According to r2SCAN+rVV10, a neutral vacancy on the Si sublattice (site 1 of 2) in GePd6Si2 (space group No. 143) (27-atom supercell) has a DOS within ~0.4 eV of E_F of 0.329 states/eV per atom.

At the DFT-LDA level, Al2Ta3W3 (space group No. 155) (remark: doubtful) shows a DOS within ~0.4 eV of E_F of 0.744 states/eV per atom.

At the DFT (PBEsol) level, ordered TiW0.5Mo0.5Si2 (space group No. 25) shows a DOS within ~0.4 eV of E_F of 0.448 states/eV per atom.

At the DFT (PBE) level, O substituting for N in Ta2NbN3 (space group P-6) (1 in 18) shows a DOS within ~0.4 eV of E_F of 0.172 states/eV per atom.